| compound | system | method | remark | result |
|---|---|---|---|---|
| gas-phase ligand exchange between PtF6 and SiCl4 to form PtClF5 and SiCl3F | - | PW6B95-D3(BJ)//ωB97X-D3(BJ) | not checked against measurements; DFT didn't confirm the whole path; strong spin-orbit coupling is left out | TS enthalpy at 298 K vs. separated reactants (triplet path, step 2 of 2) -48.5 kJ/mol |
| zinc blende Si0.5Ge0.5 | Sb_Si-Sn_Ge associate, an ordered alloy, charge +1, atom: Sn with 3 Si at 2.53 Å and 1 Sb at 2.75 Å, part of the defect | PBEsol ΔSCF on r²SCAN geometries | such values missed their lab check, which had only other elements; the reference defect: metastable, as the same atoms form a lower defect; one k-point can split like atoms by about 0.3 eV | Sn 3d core-level shift with respect to Sn_Ge in the 0 charge state 0.48 eV |
| CH3CCH* → CH2CCH* + H* on Co/Si-terminated CoSi2(110) | - | harmonic transition-state theory on optB88-vdW//rev-vdW-DF2 | the same calculation in rev-vdW-DF2 missed its lab check on barriers | log10 of the forward rate constant in s⁻¹ at 200 °C 1.7; log10 of the forward rate constant in s⁻¹ at 300 °C 3.7; log10 of the forward rate constant in s⁻¹ at 400 °C 5.1; log10 of the backward rate constant in site⁻¹ s⁻¹ at 300 °C and unit coverages 7.9; base-10 logarithm of the reactive sticking coefficient at 300 °C 0.0 |
| the reactant complex of the gas-phase ligand exchange WO2(CH3)Cl + Al(CH3)3 → WO2(CH3)2 + Al(CH3)2Cl | singlet | ωB97X-D3(BJ) | - | S − S(separated reactants) at 298 K and 1 bar -194.5 J/(mol K); additional inter-reactant O–Al bond distance 1.89 Å; Mayer bond index of the additional O–Al bond joining the two reactants 0.57; q_Hirshfeld (first reactant fragment) 0.06 e |